When the (11-20) surface of La2LuScO6 [P3m1] (7.4 Å film) is calculated with DFT-HSE06, the surface energy per unit area is 0.83 J m⁻². We ran r2SCAN+SOC on the (101) face of Mo$_{2}$W$_{3}$Nb [P4/mmm] (12.0 Å film) (remark: doubtful: it includes the strain energy of another functional's geometry) and found that its surface energy per unit area is 3.62 J m⁻². We ran DFT-PBEsol on the (100) face of PtCeSi [I4$_{1}$md] (10.2 Å film) and found that its surface energy per unit area is 1.61 J m⁻². We ran SOGGA on the (100) face of NbYSi [P4/nmm] (11.9 Å film) (remark: doubtful: it includes the strain energy of another functional's geometry) and found that its surface energy per unit area is 2.04 J m⁻². When the (11-20) face of ZnRu$_{4}$V$_{3}$ [R-3m] (8.4 Å film) is calculated with WC (remark: doubtful: it includes the strain energy of another functional's geometry), the surface energy per unit area is 2.92 J m⁻². When the (11-20) face of Zn$_{6}$Ir$_{2}$Mg [R-3m] (10.9 Å film) is calculated with DFT-r2SCAN, the surface energy per unit area is 1.18 J m⁻². We ran MS-B86bl on the (101) face of Al$_{5}$Ir$_{4}$Nb [P4/mmm] (8.7 Å film) (remark: doubtful: it includes the strain energy of another functional's geometry) and found that its surface energy per unit area is 2.83 J m⁻². When the (11-20) face of Ga$_{2}$Pd$_{2}$YBa [P-3m1] (4.5 Å film) is calculated with HISS (remark: doubtful: it includes the strain energy of another functional's geometry), the surface energy per unit area is 0.98 J m⁻². We ran DFT-HSE06 on the (100) face of CuIr$_{2}$La$_{2}$ [Immm] (4.3 Å film) (remark: doubtful: it includes the strain energy of another functional's geometry) and found that its surface energy per unit area is 0.96 J m⁻². When the (001) surface of IrCo [Pnma] (10.3 Å film) is calculated with DFT-r2SCAN, the surface energy per unit area is 2.60 J m⁻². When the (101) face of Al$_{2}$Ir$_{3}$Mo [P4/mmm] (13.8 Å film) is calculated with DFT (LDA) (remark: doubtful: it includes the strain energy of another functional's geometry), the surface energy per unit area is 3.00 J m⁻². When the (110) face of In$_{4}$CuY$_{5}$ [P4/mmm] (4.9 Å film) is calculated with DFT-r2SCAN, the surface energy per unit area is 0.94 J m⁻².